{"formula": "Ba2EuI6", "sg": "P-62m", "xc": "r2SCAN+rVV10", "electron mass (in the ab plane) [m_e]": 0.53, "electron mass (along c) [m_e]": 0.45}
{"formula": "ScZnAl", "sg": "P63/mmc", "xc": "r²SCAN", "volume [Å³ per atom]": 18}
{"formula": "Sr2LaSbO6", "sg": "Fm-3m", "xc": "r²SCAN", "volume [Å³ per atom]": 16}
{"formula": "TlBiCr2O8", "sg": "P-3", "xc": "r2SCAN with spin–orbit coupling", "valence spin splitting [meV]": 0.00, "valence spin splitting coefficient α [eV Å]": 0.00, "conduction spin splitting [meV]": 0.00, "conduction spin splitting coefficient α [eV Å]": 0.00}
{"formula": "Ir2CuAl4", "sg": "R-3m", "xc": "r²SCAN", "elastic constant (C11) [GPa]": 306, "elastic constant (C12) [GPa]": 136, "elastic constant (C13) [GPa]": 102, "elastic constant (C33) [GPa]": 280, "elastic constant (C44) [GPa]": 64.6, "elastic constant (C14) [GPa]": -1.8}
{"formula": "MnPd7Sb2Te2", "sg": "I4/mmm", "xc": "r²SCAN", "states at the Fermi level per eV per atom of its element (Mn 3d)": 0.21, "states at the Fermi level per eV per atom of its element (Pd 4d)": 0.21, "states at the Fermi level per eV per atom of its element (Sb 5s)": 0.037, "states at the Fermi level per eV per atom of its element (Sb 5p)": 0.43, "states at the Fermi level per eV per atom of its element (Te 5s)": 0.028, "states at the Fermi level per eV per atom of its element (Te 5p)": 0.50}
{"formula": "KGaAs2O7", "sg": "P-1", "xc": "r²SCAN", "electrons per atom (filled shells, K 3p)": 6.0, "band centre from the valence band top (filled shells, K 3p) [eV]": -11.01, "electrons per atom (filled shells, Ga 4s)": 0.5, "band centre from the valence band top (filled shells, Ga 4s) [eV]": -6.49, "electrons per atom (filled shells, Ga 4p)": 0.8, "band centre from the valence band top (filled shells, Ga 4p) [eV]": -4.32}
{"formula": "BaAu2Ga3", "sg": "P6/mmm", "xc": "r²SCAN", "energy of formation [eV per atom]": -0.5}